O3-NaScO$_2$, at 300 K
functional: DFT-r2SCAN
median speed (heat carriers along the worst direction): 3.3 km/s
median lifetime (heat carriers along the worst direction): 7.1 ps

BaAu$_2$GeS$_4$ (C222$_1$, no. 20), at 300 K
functional: DFT-r2SCAN
median speed (heat carriers along the best direction): 1.1 km/s
median lifetime (heat carriers along the best direction): 9.9 ps

Al$_5$As$_2$PSe$_3$ (Pmm2, no. 25), at 600 K
functional: DFT-r2SCAN
median speed (heat carriers along the worst direction): 1.9 km/s
median lifetime (heat carriers along the worst direction): 32 ps

BaSb$_2$O$_6$ (P-31m, no. 162), at 600 K
functional: DFT-r2SCAN
median speed (heat carriers along the best direction): 2.2 km/s
median lifetime (heat carriers along the best direction): 4.7 ps

VPt (P4/mmm, no. 123), at 300 K
functional: DFT-r2SCAN
median speed (heat carriers along the best direction): 2.2 km/s
median lifetime (heat carriers along the best direction): 11 ps

Ga$_2$CrS$_4$ (P-1, no. 2), at 600 K
functional: r2SCAN+rVV10
median speed (heat carriers along the worst direction): 1.8 km/s
median lifetime (heat carriers along the worst direction): 46 ps

Zr$_2$TeS$_3$ (C2/m, no. 12), at 300 K
functional: r2SCAN+rVV10
median speed (heat carriers along the best direction): 2.1 km/s
median lifetime (heat carriers along the best direction): 19 ps

YAlSe$_3$ (Cmc2$_1$, no. 36), at 600 K
functional: r2SCAN+rVV10
median speed (heat carriers along the worst direction): 1.1 km/s
median lifetime (heat carriers along the worst direction): 26 ps

RbIn(SeO$_4$)$_2$ (R-3, no. 148), at 300 K
functional: DFT-r2SCAN
median speed (heat carriers along the best direction): 1.5 km/s
median lifetime (heat carriers along the best direction): 3.0 ps

KPtIO$_6$ (P312, no. 149), at 300 K
functional: DFT-r2SCAN
median speed (heat carriers along the best direction): 2.4 km/s
median lifetime (heat carriers along the best direction): 14 ps

Zn$_3$ScAlO$_6$ (R3m, no. 160), at 300 K
functional: DFT-r2SCAN
median speed (heat carriers along the best direction): 2.3 km/s
median lifetime (heat carriers along the best direction): 18 ps

Cs2Pd3S4 (Fmmm), at 600 K
functional: r2SCAN+rVV10
median speed (heat carriers along the best direction): 1.5 km/s
median lifetime (heat carriers along the best direction): 3.4 ps

HfNF (P2$_1$/c, no. 14), at 600 K
functional: DFT-r2SCAN
median speed (heat carriers along the worst direction): 2.5 km/s
median lifetime (heat carriers along the worst direction): 3.0 ps

MgB$_2$C$_2$ (Cmce, no. 64), at 300 K
functional: DFT-r2SCAN
median speed (heat carriers along the best direction): 6.7 km/s
median lifetime (heat carriers along the best direction): 2.9 ps

YScO$_2$Se (P2$_1$/m, no. 11), at 600 K
functional: DFT-r2SCAN
median speed (heat carriers along the worst direction): 2.1 km/s
median lifetime (heat carriers along the worst direction): 6.6 ps

Er$_3$CrS$_6$ (Pnnm, no. 58), at 300 K
functional: DFT-r2SCAN
median speed (heat carriers along the worst direction): 1.6 km/s
median lifetime (heat carriers along the worst direction): 14 ps